am-InGaZnO4, O atom (bonded to 1 In and 2 Ga at 1.82 to 2.06 Å), no defects, quench #3 / r2SCAN with semicore states (remark: such values missed their lab check; a learned potential made the glass) / C_Q(¹⁷O): 4.61 MHz